1. MoP (molybdenum phosphide) [P-6m2, #187], WC-type structure, in tension along [0001], other stresses relaxed: DFT-r2SCAN (remark: past the first instability in r2SCAN) Mo-P bond length (most elongated bond of this type) under a tensile strain of 17.5% 2.565 angstrom, Mo-P bond length (most elongated bond of this type) under a tensile strain of 20% 2.584 angstrom, Mo-P bond length (most elongated bond of this type) under a tensile strain of 22.5% 2.602 angstrom, Mo-P bond length (most elongated bond of this type) under a tensile strain of 25% 2.621 angstrom, Mo-P bond length (most elongated bond of this type) under a tensile strain of 27.5% 2.644 angstrom, Mo-P bond length (most elongated bond of this type) under a tensile strain of 30% 2.667 angstrom